[r2SCAN] AgPt6Zr in P4/mmm, (001)-plane biaxial strain: +2.4%: unit cell dimension a = 4.095 Å, c = 7.757 Å, ρ_calc = 17.48 g/cm3, mean nearest-neighbor separation = 2.816 Å, shortest Pt–X distance (X in the first shell) = 2.812 Å, longest Pt–neighbour distance in the first coordination sphere = 2.896 Å
[r2SCAN] AlIn2N2As in Cm: average DOS within approximately ±0.2 eV of the Fermi level = 0.125 states/eV per atom
[r2SCAN] Ni3Au in I4/mmm, on the lattice of Ni3Cu: calculated bandgap energy = 0.00 eV
[r2SCAN] Sn2PbBaO6 in Amm2, (001) biaxial strain, ε∥ = +1%, ε⊥ = 0 (remark: doubtful): orientationally averaged effective hole mass (harmonic average) = 1.348 m₀